DFT results

Compound & Symmetry & System & Functional & Remark & Result \\
\hline
AlAs & - & Be on the Al site adjacent to Te on the As site (BeAl–TeAs), charge 0, atom: Be with 3 As at 2.27 Å and 1 Te at 2.54 Å, part of the defect & r²SCAN ΔSCF & such values missed their lab check, which had only other elements; one k-point can split like atoms by about 0.3 eV; less sure, as charge may have moved towards the hole & Be 1s core-level binding energy shift relative to substitutional Be on the Al site in charge state -1 0.57 eV \\
N-doped Σ11 (113)[1-10] symmetric tilt grain boundary in fcc Au & - & one solute atom per 0.71 nm² & RPBE & the same calculation in r2SCAN missed its lab check & E$_{seg}$,min (from a bulk Au interstitial site, negative if bound) -0.26 eV \\
α-quartz SiO$_2$ & #154 & B on the Si site adjacent to Mg on the Si site (BSi–MgSi), in its lowest form at each charge & r2SCAN meta-GGA & not checked against measurements & relaxation volume ΔV$_{rel}$ of the 0 charge state 0.8 Å^3 \\
GaN & - & As on the N site adjacent to Cd on the Ga site (AsN–CdGa), charge 0, spin 1/2, about Cs symmetry, nucleus: Ga with 3 N at 1.92 to 1.94 Å and 1 As at 2.28 Å, 2.28 Å from the atom with the most spin & HSE06 hybrid DFT & the isotropic part lacks core polarization & ⁶⁹Ga principal hyperfine coupling constant (smallest in magnitude) -41.2 MHz; intermediate-magnitude principal value of the ⁶⁹Ga hyperfine tensor -48.2 MHz; ⁶⁹Ga A-tensor eigenvalue of largest magnitude -48.6 MHz \\
amorphous HfO$_2$ surface at a coverage of 6.7 OH per nm² & - & F atom (bonded to Si; accepting an H bond from O) of intact adsorbed SiF2, coverage 0.84 per nm² & HSE06 ΔSCF on r²SCAN+rVV10 geometries & not checked against measurements; one small patch, and a learned potential made the glass & F 1s XPS chemical shift referenced to the F atom bonded to Si in the free SiF$_2$ molecule -2.83 eV \\
In-Zn-O in the amorphous phase (In:Zn at. ratio 1:5) & - & O atom (neighbours Zn at 1.96 Å (which has 4 O), Zn at 2.01 Å (4 O), Zn at 2.04 Å (4 O), In at 2.17 Å (3 O); 2.91 Å from the defect) at an O vacancy (charge 0; the missing O was bonded to 2 In and 2 Zn; nearest metals In at 1.7 Å, Zn at 1.9 Å, Zn at 2.1 Å, In at 2.9 Å and Zn at 3.2 Å), 1 eV broadening, energy scale calibrated to ZnO's measured peak & r²SCAN with half a core hole & such values missed their lab check; a learned potential made the glass; it may ionize in a larger cell & O K-edge absorption onset at a cross section of 0.25 Mb 531.05 eV; O K-edge XAS centroid (528–548 eV) 538.61 eV; E$_{peak}$ (O K-edge XAS, peak 1 of 2) 537.0 eV; O K-edge absorption peak energy (2nd of 2 peaks) 546.5 eV \\
zinc-blende InP & F-43m & Nb on In's site, net spin 1 μB at charge +1 and 2 μB at charge 0 & r2SCAN meta-GGA & such barriers missed their lab check, and real ones can be far lower & electron capture barrier E$_b$ (classical, CCD, initial charge state q = +1) 0.42 eV; E$_b$ (Marcus), electron capture, q = +1 0.41 eV; Marcus barrier for hole capture in charge state 0 0.23 eV \\
acid attack by aqueous H$_3$O⁺ on Si(OH)$_3$-OH that hydrolyzes its Si-O bond & - & no further explicit waters, etchant at 1 mol/L, associative path & LC-ωPBE-D3(BJ)/SMD//B3LYP-D4 & this method missed its lab check; the change with temperature is unreliable; with so few waters the barrier may be far off & decadic logarithm of the Eyring–Polanyi rate per bond in s⁻¹ at 80 °C with etchant at 1 mol dm⁻³ 5.2; decadic logarithm of the Eyring–Polanyi rate per bond in s⁻¹ at 160 °C with etchant at 1 mol dm⁻³ 5.7 \\
zinc-blende BP & - & interstitial As (As$_{\mathrm{i}}$), charge +1, no free-carrier scattering, 1e20 defects/cm³ & PBEsol (partly with r²SCAN force constants) + T-matrix and Boltzmann transport & the same calculation in r2SCAN missed its lab check on dopants that give free carriers; from a small supercell, whose images affect the defect strongly & lattice thermal conductivity at room temperature with a boundary scattering length of 20 nm 24.1 W m⁻¹ K⁻¹; lattice thermal conductivity at room temperature with a boundary scattering length of 100 nm 47.4 W m⁻¹ K⁻¹; lattice thermal conductivity at room temperature with a boundary scattering length of 1000 nm 69.8 W m⁻¹ K⁻¹ \\
the reaction Hf(CH3)2* → Hf(CH2)(CH3)* + H* on Si-terminated HfSi(210) (axes b < c < a) & - & - & harmonic transition-state theory on RPBE//rev-vdW-DF2 & - & decadic logarithm of the forward rate coefficient in s⁻¹ at 200 °C 2.4; decadic logarithm of the forward rate coefficient in s⁻¹ at 300 °C 4.2; decadic logarithm of the forward rate coefficient in s⁻¹ at 400 °C 5.5; log10(k$_{rev}$/s⁻¹) at 300 °C, per site at unit coverages 9.6 \\
Ga-Zn-O in the amorphous phase (Ga:Zn at. ratio 1:5) & - & O atom (of those within 4 Å) whose 1s level changes most at interstitial H (charge -1) & HSE06 ΔSCF on r²SCAN geometries & not checked against measurements; a learned potential made the glass; without the cell's charged background, about 0.2 eV higher per unit of positive charge; some sites include a lasting rearrangement of the glass; most sites probably have a lower form & mean O 1s binding energy of 27 sites minus that of all O atoms in the defect-free film -0.35 eV; XPS binding-energy shift of O 1s from the oxygen average in the defect-free film (lowest value among 27 sites) -1.08 eV; O 1s core-level binding energy shift relative to the O average in the defect-free film (maximum over 27 sites) 0.79 eV; ΔE$_B$(O 1s) averaged over the 7 sites with a first coordination shell of 1 Ga and 3 Zn, measured from the mean O value in the film without defects 0.12 eV; O 1s core-level shift (CLS) averaged over the 6 sites with 3 Zn as bonded neighbours and referenced to the mean O binding energy in the defect-free film -0.84 eV; O 1s core-level shift (CLS) averaged over the 9 sites with 4 Zn as bonded neighbours and referenced to the mean O binding energy in the defect-free film -0.50 eV \\
In-Zn-O in the amorphous phase (In:Zn at. ratio 5:1) & - & O atom (bonded to 3 In and 1 Zn; 3.83 Å from the defect) at interstitial H (charge +1; as a hydroxyl; nearest metals In at 2.6 Å, In at 2.8 Å, In at 2.9 Å, In at 2.9 Å and In at 3.1 Å) & r2SCAN meta-GGA & such values missed their lab check; a learned potential made the glass & ¹⁷O C_Q -1.95 MHz; quadrupole asymmetry parameter η 0.69 \\
aqueous-phase scission of the indium–oxygen bond in In(OH)$_2$(H$_2$O)-OIn(OH)$_2$(H$_2$O) (a molecular model for In$_2$O$_3$) by the F⁻ ion & - & 3 further explicit waters, etchant at 1 mol/L, a path on which the metal first binds the new group & LC-ωPBE-D3(BJ)/SMD//B3LYP-D4 & this method missed its lab check; includes the metal's uptake of water; the metal may hold too few waters; forms with a further bridge, which can be much lower, were left out & Gibbs free energy of the reactant complex relative to the separated reactants at 25 °C -27.5 kJ mol⁻¹; activation free energy from the separated reactants to the first transition state (In–F bond formation) at 25 °C 3.8 kJ mol⁻¹; ΔG of the intermediate vs. separated reactants (bond intact, new ligand other than H2O on the metal, 25 °C) -32.8 kJ mol⁻¹; ΔG$_{TS2}$ relative to the free reactants (In-O breaking, T = 25 °C) 3.0 kJ mol⁻¹; Gibbs free energy change from the separated reactants to the product complex at 25 °C -9.2 kJ mol⁻¹ \\
ordered Hf$_{0.5}$Zr$_{0.5}$O$_2$ & #7 & N on the O site (NO), on the O site with 2 Hf + 1 Zr neighbours at a mean 2.11 Å, net spin 1 μB at charge 0 and 0 μB at charge -1, in a metastable form at charge -1 & HISS & one charge is never the lowest (negative U); this method missed its lab check & (1-/0) level relative to the valence band maximum 2.97 eV; (1-/0) level's depth below the conduction band minimum 3.53 eV \\
As at the Σ11 (332)[1-10] symmetric tilt grain boundary in bcc Mo & - & one solute atom per 0.93 nm² & RPBE & only its sign in r2SCAN was checked against measurements & Rice-Wang embrittlement energy per solute atom, signed negative for embrittlers and positive for cohesion enhancers, solute at its lowest-energy site on either fracture surface -1.97 eV \\
InAlP$_2$:Be (P-4m2, 12.5% of Al sites, [Be] = 1.4×10²¹ cm⁻³) & - & ordered alloy, periodic array of neutral dopants, at the undoped r2SCAN lattice, no spin-orbit coupling & TASK on r²SCAN geometries & the same calculation in HSE06 missed its lab check & hole effective mass from the plasma frequency 0.670 m0; bare plasma frequency ω$_p$ 1.67 eV \\
reaction Cu(P(CH3)3)(Cp)* → Cu(P(CH3)3)* + (Cp)* on Al-terminated θ-CuAl2(001) precovered with 2.7 CH3CH(CH2)CH3 per nm² & - & 1.83 nm² cell & harmonic transition-state theory on r²SCAN+rVV10//rev-vdW-DF2 & the same calculation in rev-vdW-DF2 missed its lab check on clean surfaces' barriers; the saddle has no imaginary mode on a rigid slab; the surface itself rearranges; the layer rearranges into a higher form than its reference, and a lower one may exist; the search may have missed a lower arrangement of the layer; may be too fast, as any rise to the separated fragments isn't counted & log10 γ (reaction probability per gas-phase collision with the surface, no blocking by the layer, 300 °C) 0.0 \\
a-GeS$_2$ & - & one Xe atom, at one cell's lowest site, centred 2.87 Å from the nearest atom of the undisturbed glass, closest contact Xe to S 3.55 Å & PBE0-D3(BJ) on r²SCAN+rVV10 geometries & not checked against measurements; a learned potential made the glass & solution energy (relative to the free gas, negative if bound) -0.16 eV \\
reaction Ti(N(CH3)2)3(Cp)* → Ti(cyclo[CCHCHCHCH])(N(CH3)2)3* + H* on Si-terminated C54-TiSi2(111) precovered with 13.2 H per nm² & - & 1.82 nm² cell & harmonic transition-state theory on optB88-vdW//rev-vdW-DF2 & the same calculation in rev-vdW-DF2 missed its lab check on clean surfaces' barriers; the layer has a lower arrangement that the search missed; the surface itself rearranges; counts from the reactant's rearranged layer; the top may be too high, as its layer is in a higher form than the reactant's; the search may have missed a lower arrangement of the layer; may include a further rebuilding of the surface; may be too fast, as any rise to the separated fragments isn't counted & log10 γ (reaction probability per gas-phase collision with the surface, no blocking by the layer, 300 °C) -11.2 \\
Ga-Zn-O in the amorphous phase (Ga:Zn at. ratio 1:1) & - & O atom (bonded to 2 Ga and 1 Zn; 3.23 Å from the defect) at an O vacancy holding one H (charge -1; as H on metal; the missing O was bonded to 2 Ga and 1 Zn; nearest metals Ga at 1.9 Å, Zn at 2.1 Å, Ga at 2.6 Å, Zn at 3.0 Å and Zn at 3.1 Å) & r2SCAN meta-GGA & not checked against measurements; a learned potential made the glass; metals trap two of the electrons; without the cell's charged background, about 0.2 eV higher per unit of positive charge; with the core hole its sign may differ & O 1s binding energy shift in the initial-state approximation, relative to the O mean in the pristine film 0.12 eV; O 1s binding energy shift in the initial-state approximation, relative to the same atom without the defect -0.09 eV \\
Be on Pd's site in amorphous Pd80Si20 & - & mean over sites & r2SCAN meta-GGA & a learned potential made the glass & atomic magnetic moment of Be 0 Bohr magnetons; minimum interatomic distance to Be 2.34 Å \\
In-Ga-O in the amorphous phase (In:Ga at. ratio 1:2) & - & O atom (bonded to 1 In and 2 Ga at 1.85 to 2.17 Å), defect-free, quenched sample 4 & r2SCAN meta-GGA & such values missed their lab check; a learned potential made the glass & ¹⁷O C_Q 5.17 MHz; quadrupole asymmetry parameter η 0.29 \\
Si & - & Bi on a lattice site adjacent to Bi on a lattice site (BiSi–BiSi), net spin 1 μB at charge +1 and 0 μB at charge 0 & HISS & one charge is never the lowest (negative U); it has rearranged away from the named sites; the pair isn't bound at some charges; one vibration describes it poorly; from an extrapolated curve; such barriers missed their lab check, and real ones can be far lower & electron capture barrier E$_b$ (classical, CCD, initial charge state q = +1) 0.00 eV; E$_b$ (Marcus), electron capture, q = +1 0.00 eV; Marcus barrier for hole capture in charge state 0 0.32 eV \\
bixbyite In$_2$O$_3$ & - & Rh on the In site (RhIn), charge +1, spin 1/2, on the In site with 6 O at a mean 2.18 Å, about Ci symmetry, nucleus: Rh with 6 O at 1.99 to 2.05 Å, part of the defect and with the most spin & r²SCAN on HSE06 geometries & transition-metal guests' couplings missed their lab check; the orbital term is left out, and may be large & isotropic ¹⁰³Rh hyperfine coupling a 41.0 MHz; anisotropic ¹⁰³Rh hyperfine constant b (A∥ = a + 2b) 21.4 MHz \\